According to r²SCAN, tetragonal Sc5GaTe4 (I4/m) (external pressure of 0.5 GPa) has a ΔV/V0 of -0.786 %.